Simulation summary

cadmium metasilicate (space group R32, #155), keeping the ZnSiO3 lattice | WC | effective mass of electrons 0.34 m_0